Q: What does r2SCAN + Landauer transport give for Co on the Ru site at the Σ3 (112)[1-10] symmetric tilt grain boundary of CsCl-type RuAl (solute coverage of 2.29 nm⁻²) (remark: this method missed its lab check on pure metals' clean boundaries; what a magnetic solute adds depends strongly on the functional; the functionals differ on the solute's moment; may not be converged)?
A: The specific resistance, ↑ spin channel only is 2.00 fΩ m² and the spin-down areal resistance is 1.69 fΩ m².

Task: estimate the PBEsol + Landauer transport result for the Rh-Rh contact between fcc (111) faces with interfacial O at 3.6 at/nm² (aligned leads with parallel close-packed rows, layers given bottom to top) (remark: the same calculation in r2SCAN missed its lab check on sharp joins of pure metals; an idealized interface; its magnetic state is unsure).
Answer: specific resistance, ↑ spin channel only 0.364 fΩ m² and spin-down areal resistance 0.364 fΩ m²

Task: estimate the LDA + Landauer transport result for Mn guest atoms at the symmetric (10-13)[1-210] tilt boundary of hcp Ru (Ru-site substitution, solute areal density 1.5 nm⁻²) (remark: the same calculation in r2SCAN missed its lab check on pure metals' clean boundaries; the functionals differ widely on the added resistance; what a magnetic solute adds depends strongly on the functional; may not be converged).
Answer: specific resistance, ↑ spin channel only 0.652 fΩ m² and spin-down areal resistance 0.687 fΩ m²

Q: What does LDA + Landauer transport give for an interlayer of nitrogen (7.8 atoms/nm²) sandwiched between two (001) surfaces of B20-type CoSi (stacking from bottom to top, close-packed rows parallel) (remark: the same calculation in r2SCAN missed its lab check on sharp joins of pure metals; an idealized interface; sensitive to the cell, as the crystal has few channels; may not be converged; its magnetic state is unsure; a lower structure may exist)?
A: The specific resistance, ↑ spin channel only is 76.1 fΩ m² and the spin-down areal resistance is 76.2 fΩ m².